Calculated properties

[ωB97X-D3(BJ)] gaseous AsH(OiPr)2, name: diisopropoxyarsine: zero-point energy = 5.636 eV
[ωB97X-D3(BJ)] gaseous MoCl5(hmds)⁺, doublet, rearranged, cation of: (bis(trimethylsilyl)amido)pentachloromolybdenum (remark: the ion is at best metastable): shortest Mo-Cl distance = 2.209 Å, Mo-N distance = 1.790 Å
[r2SCAN on HSE06 geometries] monoclinic HfO2, V_O–W_Hf pair, charge 0, spin 1, on the O site with 4 Hf at a mean 2.20 Å, about C1 symmetry, nucleus: O with 1 W at 2.16 Å and 3 Hf at 2.17 to 2.20 Å, 2.16 Å from the atom with the most spin (remark: in a test radical the isotropic part was over 25% off the all-electron value): isotropic ¹⁷O hyperfine coupling a = -1.74 MHz, axial ¹⁷O hyperfine coupling b (A∥ = a + 2b) = 2.16 MHz
[B3LYP-D4/C-PCM] Si–O bond-breaking reaction of water with Si(OSiH3)3-OH (a cluster mimicking SiO2) promoted by H2PO4⁻(aq), extra explicit waters: 3, etchant: 1 M, mechanism: associative (remark: this method missed its lab check): Gibbs energy rise at 25 °C (between the two points that set ωB97M-V's barrier) = 61.3 kJ/mol
[PBEsol] a-InGaZnO4 terminated by OH at an areal density of 6.9 nm⁻², band of the O-H stretch of OH bonded to Ga (one mode per cell) at the reacting site after the step O-MoO2Cl* + H2O → O-MoO2(OH)* + HCl (earlier: MoO2Cl2 binds at O-H and loses Cl as HCl), cell covering 1.2 square nanometres (remark: such values missed their lab check in r2SCAN+rVV10; one small patch, and a learned potential made the glass; the product may have lower forms): harmonic wavenumber = 3705 cm-1
[rev-vdW-DF2] α-Al2O3(0001) (hydroxylated, bridging OH: 15.3 nm⁻²), band of the O-H stretch of weakly hydrogen-bonded OH bonded to two Al (one mode per cell) at the reacting site after the step O-H* + Hf(MeCp)2Me(OMe) → O-Hf(MeCp)2(OMe)* + CH4, cell covering 1.4 square nanometres (remark: not checked against measurements; the product may have lower forms): infrared intensity (per cell, field normal to the surface) = 22 km/mol
[RPBE-D3//r2SCAN+rVV10] CO adsorbed on bare rutile-phase GeO2(110), not dissociated, surface concentration 0.93E14 cm-2 (remark: depends on the slab's thickness): adsorption energy (negative if bound) = -0.40 eV
[HSE06+D3(BJ)//r2SCAN+rVV10] Co_2 cluster on low-cristobalite SiO2(101) with 4.9 single silanol groups per square nanometre, adsorption only, no surface reaction (remark: the same calculation in r2SCAN+rVV10 missed its lab check; may include a change of the surface itself): energy of the heaped or upright form less the flat-lying form = -0.14 eV
[r2SCAN with half a core hole] a-Ga-Zn-O (cation ratio Ga:Zn = 2:1), O atom (neighbours Ga at 1.90 Å (which has 4 O), Ga at 1.91 Å (4 O), Ga at 1.92 Å (4 O)), quenched, defect-free, sample ID 7, 1 eV broadening applied, energy calibrant: measured ZnO peak (remark: such values missed their lab check; a learned potential made the glass): onset of the O K-edge absorption (where the cross-section reaches 0.25 Mb) = 533.33 eV, centroid of the O K-edge absorption (over 528 to 548 eV) = 538.90 eV, peak energy of the O K-edge absorption (1st of 2 peaks) = 535.3 eV, peak energy of the O K-edge absorption (2nd of 2 peaks) = 536.8 eV
[transition-state theory on r2SCAN+rVV10] β-Si3N4(0001) functionalized with 6.0 NH2 and 6.0 NH per square nanometer, reaction N-Zr(NEtMe)3* + N2H4 → N-Zr(NEtMe)2(NHNH2)* + HNEtMe (co-reactant's ligand exchange; following N-H* + Zr(NEtMe)4 → N-Zr(NEtMe)3* + HNEtMe; the grafted Zr is bonded to one NH and one NH2 of the surface), calculated in a cell of 1.50 square nanometers (remark: this method missed its lab check on barriers): log10 of the rate constant of crossing the barrier in s⁻¹ (from the adsorbed state, 100 °C) = -1.6, log10 of the rate constant of crossing the barrier in s⁻¹ (from the adsorbed state, 200 °C) = 1.5, log10 of the rate constant of crossing the barrier in s⁻¹ (from the adsorbed state, 300 °C) = 3.5, log10 of the rate constant of crossing the barrier in s⁻¹ (from the adsorbed state, 400 °C) = 4.9
[PBEsol ΔSCF on r2SCAN+rVV10 geometries] p(2×2) asymmetric-dimer reconstruction of clean Si(100), C atom (bonded to 2 H, N and C; C-N 1.49 Å, C-C 1.52 Å; one of 2 alike) of intact adsorbed Zr(NEtMe)4, adsorbate coverage of 0.42 per nm² (remark: its lab check passed, but had no case like this; partly dissociated, with a bond stretched by over 18%): core-level C 1s binding energy (from the vacuum level of the adsorbate-free surface, calibrated to one measured line) = 290.79 eV
[r2SCAN on r2SCAN+rVV10 geometries] uncovered (100) face of copper, surface Cu atom (bonded to H and 8 Cu; level with the adsorbate-free surface's top heavy atom; one of 4 alike) beside reacted HBr (split into Br (on Cu) and H (on Cu)), adsorbate coverage of 0.99 per nm² (remark: other products may be lower): Bader charge of Cu (ground state) = 0.06 e, Bader charge of Cu (with the core hole, counting its charge) = 0.52 e
[rev-vdW-DF2] AlCl3 adsorbate on gamma-TiAl(110) (Al termination) precovered with I at 6.6 nm⁻², 1.37 nm² of surface per periodic cell (remark: may include a further rebuilding of the surface; a rough estimate, and no saddle; the path's top lies elsewhere): energy to press the molecule through the layer, relative to the gas = 1.20 eV
[HSE06] monoclinic ZrO2 (P21/c), N on O's site next to Y on Zr's site, charge +1, spin 1/2, on the O site with 3 Zr at a mean 2.09 Å, about C1 symmetry, nucleus: Zr with 6 O at 2.07 to 2.28 Å and 1 N at 2.28 Å, 2.28 Å from the atom with the most spin (remark: the isotropic part lacks core polarization): axial ⁹¹Zr hyperfine coupling b (A∥ = a + 2b) = 0.67 MHz
[r2SCAN] beta-Ga2O3 (C2/m), C on O's site next to Ti on Ga's site, charge -1, on the O site with 4 Ga at 1.87 to 2.07 Å and the Ga site with 6 O at 1.94 to 2.07 Å: Bader charge of O (mean over 4 atoms 3.1 Å from the defect's centre) = -1.31 e, Bader charge of O (one atom 3.2 Å from the defect's centre) = -1.30 e, Bader charge of O (mean over 2 atoms 3.8 Å from the defect's centre) = -1.31 e, Bader charge of O (one atom 4.0 Å from the defect's centre) = -1.31 e
[LDA] polar orthorhombic (Pca21) HfO2 with Sc on 6.25% of the cation sites and compensating vacancies on 1.56% of the O sites, (111)-oriented film at +2% epitaxial strain, biaxial, one Hf30Sc2O63 special quasirandom structure, uniform switching in which polar layers become spacers and vice versa (remark: not checked against measurements): energy of the reversed state relative to the start, with the dopants left in place = 6.7 meV per formula unit, spontaneous polarization (half the charge switched along c) = 47.7 μC/cm²
[harmonic transition-state theory on RPBE//rev-vdW-DF2] reaction Rh(EtCp)(cod)* → Rh(cod)* + (EtCp)* on Rh(211) precovered with 1.1 (EtCp) per nm², 1.78 nm² cell, cod: 1,5-cyclooctadiene (remark: an adsorbate's ring lies on the surface, and has nearly left its metal; may be too fast, as any rise to the separated fragments isn't counted; the reactant is unbound in this method, so this means little): log10 of the forward rate constant in s⁻¹ (200 °C) = 2.9, log10 of the forward rate constant in s⁻¹ (300 °C) = 4.6, log10 of the forward rate constant in s⁻¹ (400 °C) = 5.8
[PBEsol on r2SCAN+rVV10 geometries] ferroelectric Pca2_1 HfO2(001) film sandwiched between Ti-terminated TiN(111) electrodes under short-circuit conditions, 8 cation planes thick, rock-salt TiN strained to fit the film, abrupt single-domain model, polarization counted from cubic fluorite, with 1/2 O removed and 1/2 N added for each outermost cation at its top interface, polarized away from the top interface (remark: not checked against measurements): out-of-plane electric field in the film (negative if it opposes the polarization) = -1.4 MV/cm
[HSE06] GaAl7N8 (Cm, No. 8), Ir_Ga center, atomically ordered alloy, each species in equilibrium with its pure elemental phase (remark: a hybrid suits this metal reservoir poorly; not checked against measurements): formation energy with Fermi level in mid gap = 5.63 eV, most stable charge with Fermi level in mid gap = 0.00 e, formation energy with Fermi level at valence band top (charge +2) = 1.88 eV, formation energy with Fermi level at valence band top (charge +1) = 3.42 eV, formation energy with Fermi level at valence band top (charge 0) = 5.63 eV, formation energy with Fermi level at valence band top (charge -1) = 8.74 eV
[LAK on r2SCAN geometries] a-In-Ga-O (cation ratio In:Ga = 2:1), O atom (bonded to 3 In at 2.08 to 2.24 Å), pristine structure from quench run 4 (remark: such values missed their lab check; a learned potential made the glass): quadrupole coupling C_Q of ¹⁷O = 5.65 MHz
[HSE06 on r2SCAN geometries] InP (F-43m, No. 216), Ni_i at the 90° In-core Shockley partial, Burgers vector 1/6⟨112⟩, line along ⟨110⟩, glide plane (111), core structure: glide set, with the double-period reconstruction, one defect per 16.7 Å of line (remark: the same calculation in r2SCAN missed its lab check in Si; the clean core has a lower form, which was corrected for): binding energy to the dislocation (positive if they attract, charge 0) = 0.56 eV
[PBE0-D3(BJ)//ωB97X-D3(BJ)] BBrI2 + HI → BI3 + HBr (gas-phase protonolysis) (remark: the same calculation in ωB97M-V missed its lab check on activation energies): activation enthalpy at 298 K (from separated reactants, singlet path) = 67.7 kJ/mol
[r2SCAN+rVV10] lanthanum-doped HfO2, antipolar orthorhombic phase (Pbca), 6.25% of cation sites doped, 1.56% of oxygen sites vacant as compensation, on a (111) polar-phase template at +1% epitaxial strain, in its own energetically favored orientation, one Hf30La2O63 quasirandom configuration (remark: not checked against measurements): shortest edge of the pseudocubic cell = 5.044 Å, middle edge of the pseudocubic cell = 5.106 Å, longest edge of the pseudocubic cell = 5.272 Å
[ωB97M-V/SMD//B3LYP-D4] intermediate in the aqueous cleavage of the Zn-O bond of Zn(OH)(H2O)2-OZn(OH)(H2O)2 (a cluster model of an oxide of In, Ga, Zn or Sn, such as IGZO or ITO) by HCl, 3 further explicit waters, etchant at 1 mol/L, its parts already together, a path on which the metal first binds the new group; at this point: with the bond whole and a new group other than water on the metal: Zn-O Wiberg bond order (bond to the leaving group) = 0.14
[DD-r2SCAN] zircon-type ZrSiO4, Y_Zr–Y_Zr pair, global-minimum configuration found for each charge state (remark: the pair may not be bound; not checked against measurements): lowest principal value of the elastic dipole (positive if it expands the crystal) (charge -2, Fermi level at the valence band top) = 24.9 eV, middle principal value of the elastic dipole (positive if it expands the crystal) (charge -2, Fermi level at the valence band top) = 25.0 eV, highest principal value of the elastic dipole (positive if it expands the crystal) (charge -2, Fermi level at the valence band top) = 28.9 eV
[r2SCAN] H diffusion along the Σ11 (113)[1-10] symmetric tilt grain boundary in fcc Ir (remark: this method missed its lab check): activation energy including any defect formation (along [1-10]) = 0.11 eV, activation energy including any defect formation (along [33-2]) = 0.57 eV, activation energy in the easiest direction minus the bulk's = -0.19 eV, activation energy in the easiest direction minus the bulk's, plus the segregation energy = -0.62 eV
[ωB97M-V/C-PCM//B3LYP-D4] the aqueous cleavage of the Si-O bond of SiF3-OZr(OH)3 (a cluster model of a silicate of Zr) by acid hydrolysis with H3O⁺, 3 further explicit waters, etchant at 1 mol/L, associative path (remark: this method missed its lab check; includes the metal's uptake of water; the metal may hold too few waters; forms with a further bridge, which can be much lower, were left out): Gibbs energy of the reactant complex relative to the separated reactants (25 °C) = -70.7 kJ/mol, Gibbs energy of the first transition state relative to the separated reactants (Si-O forms and H transfer, 25 °C) = -24.7 kJ/mol, Gibbs energy of the first intermediate relative to the separated reactants (adduct, 25 °C) = -47.5 kJ/mol, Gibbs energy of the second transition state relative to the separated reactants (H transfer, 25 °C) = -2.9 kJ/mol, Gibbs energy of the second intermediate relative to the separated reactants (adduct, 25 °C) = -38.9 kJ/mol, Gibbs energy of the third transition state relative to the separated reactants (Si-O breaks, 25 °C) = -26.6 kJ/mol
[r2SCAN+rVV10] polar orthorhombic (Pca21) HfO2 with Nd on 6.25% of the cation sites and compensating vacancies on 1.56% of the O sites, (111) film, +2% biaxial strain, Hf30Nd2O63 SQS cell, homogeneous polarization switching via Pbcm with O crossing the cation planes (remark: this method missed its lab check; real films switch at far lower fields): intrinsic coercive field from the path's steepest slope (forward) = 19.5 MV/cm, intrinsic coercive field from the path's steepest slope (backward) = 18.2 MV/cm
[a mean-field microkinetic model on optB88-vdW//rev-vdW-DF2 (worse than guessing on published processes)] ABC-type thermal ALD of Ni2Al3 (A = NiCl2, B = Al(N(CH3)2)3, C = H2) on Ni2Al3(10-11) with Al termination, doses: 10 Pa for 2 s then 100 Pa for 10 s then 100 Pa for 10 s, with 5 s purges (remark: this model missed its lab check; growth may be false or begin too cold, as the functionals may put it too far downhill; growth from the precursor alone may be false; no growth of Ni2Al3): net Al growth per cycle (100 °C) = 0.00 atoms/nm², net Ni growth per cycle (100 °C) = 0.00 atoms/nm²
[r2SCAN on HSE06 geometries] GaN, Mg_Ga–F_N pair, charge 0, spin 1/2, about C1 symmetry, nucleus: Ga with 3 N at 1.95 to 1.96 Å, with the most spin (remark: this charge is never the stable one): quadrupole coupling eQVzz/h of ⁶⁹Ga = 23.3 MHz, net spin on the atom (in its Voronoi cell) = 0.390 electrons
[HSE06 on r2SCAN+rVV10 geometries] Sc,Mo-codoped polar orthorhombic ZrO2 (Pca2₁) with 12.5% Sc and 6.25% Mo on the cation sites, stress-free, single Zr26Sc4Mo2O64 special quasirandom structure, collective polarization reversal through the nonpolar tetragonal intermediate (remark: not checked against measurements): switching barrier = 14.0 meV per formula unit
[ωB97M-V//ωB97X-D3(BJ)] the gas-phase dissociation Y(NH2)(OEt)2⁺ → Y(OEt)2⁺ + NH2 (remark: not checked against measurements): dissociation energy at 0 K = 1.46 eV